According to DFT (LDA), MgGeO2 (P4mm, #99) has a conduction-band effective mass of 0.53 m₀.

At the DFT-PBEsol level, a 2D form of HfSSe (remark: doubtful: the k-points may have missed a band edge, or a crossing of bands) shows a conduction-band effective mass of 1.13 m₀.

At the DFT (LDA) level, ScCu2InO4 (P-3m1) (-3% biaxial strain in the (0001) plane) shows a conduction-band effective mass of 0.46 m₀.

At the mBJ level, Zn4S3Se (Pm) (+0.75% uniaxial strain along [001]) shows a conduction-band effective mass of 0.25 m₀.

At the DFT-PBEsol level, ZnSiN2 (zinc silicon nitride) (R3m, #160) shows a conduction-band effective mass of 0.22 m₀.

At the GFN1-xTB (tight binding) level, WSSe (P3m1) shows a conduction-band effective mass of 0.83 m₀.

At the DFT-PBEsol level, RuSe2 (Pnnm) shows a conduction-band effective mass of 0.50 m₀.

According to vdW-DF-C09, Ge2TeSe (Pmc21) has a conduction-band effective mass of 0.23 m₀.

At the RPBE+D3 level, MgZnNBr (R3m, #160) (at 0.5 GPa) shows a conduction-band effective mass of 0.15 m₀.

According to rev-vdW-DF2, bulk Janus 3R-MoSSe (ε = +2% along [11-20], all other strain components zero) (remark: doubtful) has a conduction-band effective mass of 0.70 m₀.

According to DFT-PBE, MgGa2S2Se2 (C2, #5) has a conduction-band effective mass of 0.21 m₀.

According to DFT (LDA), a 2D form of GeSnSe4 (in-plane ε_xx = ε_yy = +1.6%) (remark: doubtful) has a conduction-band effective mass of 0.37 m₀.

According to DFT-r2SCAN, MgHgS2 (R3m, #160) has a conduction-band effective mass of 0.14 m₀.

According to DFT-PBE, InGaAlN3 (Cm, #8) (under uniaxial strain of +3% in the [100] direction) has a conduction-band effective mass of 0.14 m₀.

At the DFT-r2SCAN level, La3Si2N3O4 (I-4m2, #119) shows a conduction-band effective mass of 0.51 m₀.

At the GLLB-SC level, Cd2HgS2Se (P3m1, #156) shows a conduction-band effective mass of 0.09 m₀.

At the DFT-PBE level, YGaO3 (R-3c, #167) (constrained to the YAlO3 lattice) shows a conduction-band effective mass of 0.59 m₀.

According to DFT-r2SCAN, SnGeSi2O8 (Pm, #6) (under uniaxial strain of +1.6% in the [001] direction) has a conduction-band effective mass of 0.36 m₀.

At the GLLB-SC level, H2O (dihydrogen monoxide) (P42nm, #102) (ε = +3.6% along [001], all other strain components zero) shows a conduction-band effective mass of 0.51 m₀.

According to DFT (LDA), YIn4N5 (I4/m, #87) ((001) in-plane biaxial strain of -1.5%) has a conduction-band effective mass of 0.12 m₀.

At the DFT-PBEsol level, CsNaSeO4 (P-3m1, #164) shows a conduction-band effective mass of 0.50 m₀.

At the DFT (LDA) level, W3MoTe8 (P-6m2, #187) shows a conduction-band effective mass of 0.40 m₀.

At the DFT-PBEsol level, BeHgZn2Te4 (C2, #5) ((001) in-plane biaxial strain of +0.8%) shows a conduction-band effective mass of 0.08 m₀.

In the lab, unstrained C (diamond, Fd-3m) shows an electron mass of 0.386 m_e (single crystal, conductivity, time-resolved cyclotron resonance). According to DFT-PBE, lonsdaleite (C) (P63/mmc) (+1.6% biaxial strain in the (0001) plane, other dimensions held) has a conduction-band effective mass of 0.39 m₀.